Computed values

formula  space group  case  functional  remark  result  lab value
Ag2ZnSiS4  P-3m1  -  LDA  -  D(E) averaged from about 0.2 eV below to about 0.2 eV above EF 0.387 states/eV per atom  -
ordered Hf0.5Zr0.5  P-6m2  biaxial ε∥ = +2%, (0001) plane  PBE  -  D(E) averaged from about 0.2 eV below to about 0.2 eV above EF 0.893 states/eV per atom; mean Fermi velocity ⟨vF⟩ 3.262 10⁵ m/s; direction-averaged in-plane stress σip (positive for tension) 3.394 GPa  -
NaZn2  Fd-3m  at 2.5 GPa  optB88-vdW  doubtful  D(E) averaged from about 0.2 eV below to about 0.2 eV above EF 0.299 states/eV per atom  -
gamma-MoC  P-6m2  at 6 GPa  RPBE  -  D(E) averaged from about 0.2 eV below to about 0.2 eV above EF 0.216 states/eV per atom; mean Fermi velocity ⟨vF⟩ 5.551 10⁵ m/s  -
KZn2  Fd-3m  -  TPSS  doubtful  D(E) averaged from about 0.2 eV below to about 0.2 eV above EF 0.524 states/eV per atom  -
Si-II  -  -  PBEsol  -  D(E) averaged from about 0.2 eV below to about 0.2 eV above EF 0.352 states/eV per atom; mean Fermi velocity ⟨vF⟩ 12.84 10⁵ m/s; melting temperature 792.2 K  Si (Fd-3m): melting point 1410 °C (approximate)
TaNb2N3  P-6m2  -  LDA  -  D(E) averaged from about 0.2 eV below to about 0.2 eV above EF 0.102 states/eV per atom  -
YAsSe2Te2  P-6m2  -  PBE  doubtful  D(E) averaged from about 0.2 eV below to about 0.2 eV above EF 0.624 states/eV per atom  -
NiSc  Pm-3m  biaxial ε∥ = -3%, (001) plane  LDA  doubtful: the k-mesh, or the interpolation on it, may be too coarse  D(E) averaged from about 0.2 eV below to about 0.2 eV above EF 0.628 states/eV per atom  -
PrAu2Al2  P4/nmm  biaxial ε∥ = -0.75%, (110) plane  PBEsol  doubtful  D(E) averaged from about 0.2 eV below to about 0.2 eV above EF 1.723 states/eV per atom; spin polarization near EF 68.42 %; strain energy -5.460 meV atom⁻¹  -
FePt  R-3m  -  r²SCAN+rVV10  -  D(E) averaged from about 0.2 eV below to about 0.2 eV above EF 0.708 states/eV per atom; mean Fermi velocity ⟨vF⟩ 4.912 10⁵ m/s; spin polarization near EF -53.83 %; largest atomic spin magnetic moment 3.072 μB  FePt (CuAuI type, P4/mmm): ordered moment 2.8 μB (for Fe, 300 K, atomically ordered)
FeNiB2  Pmc21  +0.75% biaxial strain in the (001) plane  PBEsol  doubtful  D(E) averaged from about 0.2 eV below to about 0.2 eV above EF 0.197 states/eV per atom  -
NbGe2  I4/mmm  -  PBE+SOC  -  D(E) averaged from about 0.2 eV below to about 0.2 eV above EF 0.312 states/eV per atom; mean Fermi velocity ⟨vF⟩ 6.891 10⁵ m/s  -
B1 ZrC  -  -  PBE  -  D(E) averaged from about 0.2 eV below to about 0.2 eV above EF 0.153 states/eV per atom; mean Fermi velocity ⟨vF⟩ 5.610 10⁵ m/s; Voigt–Reuss–Hill shear modulus 166.1 GPa; aggregate Young's modulus Y (VRH) 399.7 GPa; elastic stiffness constant C11 470.3 GPa; elastic stiffness constant C12 102.1 GPa  shear modulus 172 GPa (single crystal, 298 K, carbon-deficient, C/Zr 0.94-0.89), Young's modulus 407 GPa (single crystal), C11 472 GPa (single crystal, 298 K, carbon-deficient, ZrC0.89 to ZrC0.94), C12 98.7 GPa (cubic, single crystal, 298 K)
Ge9C  Cm  biaxial ε∥ = +3%, (010) plane  PBEsol  -  D(E) averaged from about 0.2 eV below to about 0.2 eV above EF 0.075 states/eV per atom; direction-averaged in-plane stress σip (positive for tension) 4.814 GPa  -
TiC  Fm-3m  on the lattice of HfC  WC  -  D(E) averaged from about 0.2 eV below to about 0.2 eV above EF 0.176 states/eV per atom; mean Fermi velocity ⟨vF⟩ 5.296 10⁵ m/s  -
Ru2HgSi  P4/mmm  +2.4% axial strain in the [110] direction  PBEsol  -  D(E) averaged from about 0.2 eV below to about 0.2 eV above EF 1.082 states/eV per atom; mean Fermi velocity ⟨vF⟩ 3.082 10⁵ m/s; strain energy 5.132 meV atom⁻¹; tension-positive uniaxial stress 4.987 GPa  -
W4MoCAs4  P3m1  -2.25% biaxial strain in the (11-20) plane, other dimensions held  r2SCAN  -  D(E) averaged from about 0.2 eV below to about 0.2 eV above EF 0.352 states/eV per atom; strain energy 30.26 meV atom⁻¹; direction-averaged in-plane stress σip (positive for tension) -15.18 GPa  -
SrTl  Pm-3m  -  PBEsol  -  D(E) averaged from about 0.2 eV below to about 0.2 eV above EF 0.580 states/eV per atom; mean Fermi velocity ⟨vF⟩ 7.633 10⁵ m/s; direction-averaged Drude plasma frequency 5.504 eV; directionally averaged resistivity–mean free path product 13.69 10⁻¹⁶ Ω m²  -
SbTe4  P4/mcc  biaxial ε∥ = -0.75%, (001) plane  PBE  doubtful  D(E) averaged from about 0.2 eV below to about 0.2 eV above EF 0.317 states/eV per atom; strain energy 0.890 meV atom⁻¹  -
gamma-Nb4N3  -  4 GPa  SCAN  -  D(E) averaged from about 0.2 eV below to about 0.2 eV above EF 0.347 states/eV per atom  -
ordered NiGe0.25Si0.75  Pm  -  r2SCAN  -  D(E) averaged from about 0.2 eV below to about 0.2 eV above EF 0.283 states/eV per atom  -
CuInO2  P4mm  -  PBE+D3(BJ)  -  D(E) averaged from about 0.2 eV below to about 0.2 eV above EF 0.311 states/eV per atom; mean Fermi velocity ⟨vF⟩ 5.595 10⁵ m/s  -
IrCu2Al  R3m  -  r²SCAN+rVV10  -  D(E) averaged from about 0.2 eV below to about 0.2 eV above EF 0.429 states/eV per atom  -
TiRu2Al  Fm-3m  on the lattice of TiNi2Al  PBEsol  -  D(E) averaged from about 0.2 eV below to about 0.2 eV above EF 0.796 states/eV per atom; mean Fermi velocity ⟨vF⟩ 3.708 10⁵ m/s; Voigt–Reuss–Hill shear modulus 134.2 GPa; aggregate Young's modulus Y (VRH) 356.3 GPa; elastic stiffness constant C11 515.2 GPa; elastic stiffness constant C12 258.4 GPa  -
SrCaCu2O4  P4/mmm  -3% biaxial strain in the (110) plane  PBEsol  -  D(E) averaged from about 0.2 eV below to about 0.2 eV above EF 0.177 states/eV per atom; strain energy 19.75 meV atom⁻¹; direction-averaged in-plane stress σip (positive for tension) -8.702 GPa  -
TaMoSe4  P-6m2  +1.2% axial strain in the [1-100] direction  PBE+D3(BJ)  -  D(E) averaged from about 0.2 eV below to about 0.2 eV above EF 0.437 states/eV per atom; strain energy 1.378 meV atom⁻¹; tension-positive uniaxial stress 1.826 GPa  -
LaPd3B  Pm-3m  16 GPa  PBE  -  D(E) averaged from about 0.2 eV below to about 0.2 eV above EF 0.892 states/eV per atom  -
Sr2RuNbO6  C2/m  +1.6% biaxial strain in (001), no Poisson relaxation  PBEsol  -  D(E) averaged from about 0.2 eV below to about 0.2 eV above EF 0.338 states/eV per atom; spin polarization near EF -75.12 %; largest atomic spin magnetic moment 0.754 μB; strain energy 7.266 meV atom⁻¹; direction-averaged in-plane stress σip (positive for tension) 6.107 GPa  -
InSbSe2  I4/mcm  -  LDA  doubtful  D(E) averaged from about 0.2 eV below to about 0.2 eV above EF 0.200 states/eV per atom  -
CuHfTiBi3  Pmm2  shear strain of +6.75% between the [001] and [100] directions  PBEsol  -  D(E) averaged from about 0.2 eV below to about 0.2 eV above EF 0.663 states/eV per atom; strain energy 8.604 meV atom⁻¹; τ 1.806 GPa  -
CoAgAl2  P4/mmm  -  PBEsol  -  D(E) averaged from about 0.2 eV below to about 0.2 eV above EF 0.345 states/eV per atom; mean Fermi velocity ⟨vF⟩ 6.187 10⁵ m/s; spin polarization near EF 3.75 %; largest atomic spin magnetic moment 0.524 μB  -